Calculated properties

gaseous In(O2CH)3⁺ (doublet, rearranged, cation of: tris(formato)indium) was studied in ωB97X-D3(BJ), where its charge on the In atom from Hirshfeld population analysis (HPA) equals 0.91 e and its spin population (Hirshfeld) of the indium atom equals 0.00.
Within ωB97X-D3(BJ), gaseous In(NMe2)3 (name: tris(dimethylamido)indium) is found to have a charge on the In atom from Hirshfeld population analysis (HPA) of 0.66 e and a net Hirshfeld charge of each dimethylamido group of -0.22 e.